formula; case; theory; remark; D_H/D_D at 100 °C; D_H/D_D at 200 °C; D_H/D_D at 300 °C; D_H/D_D at 400 °C
H_i in a-Ga-Zn-O (Ga:Zn = 1:5); model 2 (150 atoms/cell); r2SCAN + transition-state theory; "a learned potential made the glass; not checked against measurements"; 2.3; 1.9; 1.8; 1.7
H_i in a-In-Ga-O (In:Ga = 2:1); model 7 (180 atoms/cell); r2SCAN + transition-state theory; "a learned potential made the glass; not checked against measurements"; 1.6; 1.6; 1.6; 1.6
interstitial H in amorphous In-Ga-Zn oxide (In:Ga:Zn = 2:1:2); 161-atom sample no. 2; r2SCAN + transition-state theory; "a learned potential made the glass; not checked against measurements"; 1.3; 1.4; 1.4; 1.3
H_i in a-In-Zn-O (In:Zn = 2:1); model 2 (168 atoms/cell); r2SCAN + transition-state theory; "a learned potential made the glass; not checked against measurements"; 2.1; 1.8; 1.6; 1.5
H interstitial in amorphous InGaZnO4; model 1 (168 atoms/cell); r2SCAN + transition-state theory; "a learned potential made the glass; not checked against measurements"; 2.5; 1.7; 1.5; 1.3
interstitial H in amorphous In2O3; 180-atom sample no. 2; r2SCAN + transition-state theory; "a learned potential made the glass; not checked against measurements"; 1.3; 1.4; 1.5; 1.5
H_i in a-In-Zn-O (In:Zn = 1:5); model 4 (150 atoms/cell); r2SCAN + transition-state theory; "a learned potential made the glass; not checked against measurements"; 2.0; 1.9; 1.7; 1.6